Computed values

transition-state theory on rev-vdW-DF2//r2SCAN+rVV10 gives H2 adsorbed on a full inhibitor layer of iodoethane (bound by EtI → C2H5* + I*; 1.7 per nm²) on TiN (100), bare (in-plane cell area 1.78 nm², pressure of the gas 10 Pa) (remark: r2SCAN+rVV10 missed its lab check on layers' densities and losses) a log10(equilibrium coverage) of the molecularly adsorbed species at 250 °C, as a fraction of sites and with reactions neglected of -8.4.
transition-state theory on optB88-vdW//r2SCAN+rVV10 gives Hf(NO3)4 adsorbed on a full inhibitor layer of (dimethylamino)trimethylsilane (bound by SiMe3(NMe2) + H* → SiC3H9* + C2H7N; 2.5 per nm²) on amorphous HfO2 with 6.7 OH per nm² (1.19 nm² cell, gas at 10 Pa) (remark: not checked against measurements; it binds more strongly between the inhibitors; one patch of a glass that a learned potential made; rates may be too high at low temperature; with estimated vibrations) a log10(equilibrium coverage) of the molecularly adsorbed species at 250 °C, as a fraction of sites and with reactions neglected of -6.5.